crystal	symmetry	case	method	remark	result
alpha-Al2O3	R-3c	W on Al's site, net spin 3 μB at charge 0 and 2 μB at charge -1	r²SCAN	a lower state was found; such values missed their lab check	Franck–Condon shift dFC in charge state 0, from the geometry of charge state -1 1.51 eV; Huang–Rhys factor in charge state 0, starting from the geometry of charge state -1 32; effective harmonic phonon energy of the q = 0 potential energy curve in the 0/-1 configuration coordinate diagram 39 meV; Franck–Condon shift dFC in charge state -1, from the geometry of charge state 0 1.19 eV; Huang–Rhys factor in charge state -1, starting from the geometry of charge state 0 26; effective harmonic phonon energy of the q = -1 potential energy curve in the 0/-1 configuration coordinate diagram 36 meV
beta-Ga2O3	C2/m	O monovacancy neighboring Li incorporated on the Ga sublattice, O site with 3 Ga neighbours at a mean 1.91 Å and Ga site with 6 O neighbours at a mean 2.00 Å, magnetic moment 1 μ_B at q = -1 and 0 μ_B at q = -2, metastable configuration at q = -2	HISS	one charge is never the lowest (negative U); such values missed their lab check	Franck–Condon shift dFC in charge state -1, from the geometry of charge state -2 2.18 eV; Franck–Condon shift dFC in charge state -2, from the geometry of charge state -1 1.53 eV
hexagonal GaN	-	Li incorporated on the Ga sublattice neighboring Ge incorporated on the Ga sublattice, overall spin moment 2 μB when the defect charge is +1, 1 μB when it is 0	DD-r²SCAN	from an extrapolated curve; such values missed their lab check	Franck–Condon shift dFC in charge state +1, from the geometry of charge state 0 0.62 eV; Huang–Rhys factor in charge state +1, starting from the geometry of charge state 0 15
wurtzite AlN	P63mc	Al monovacancy neighboring Ga incorporated on the Al sublattice, total spin moment of 1 μB in the -2 charge state and 0 μB in the -3 charge state, with a metastable structure in the -2 charge state	r²SCAN	such values missed their lab check	Franck–Condon shift dFC in charge state -2, from the geometry of charge state -3 0.50 eV; Huang–Rhys factor in charge state -2, starting from the geometry of charge state -3 9.6; effective harmonic phonon energy of the q = -2 potential energy curve in the -2/-3 configuration coordinate diagram 38 meV; Franck–Condon shift dFC in charge state -3, from the geometry of charge state -2 0.67 eV; Huang–Rhys factor in charge state -3, starting from the geometry of charge state -2 13; effective harmonic phonon energy of the q = -3 potential energy curve in the -2/-3 configuration coordinate diagram 44 meV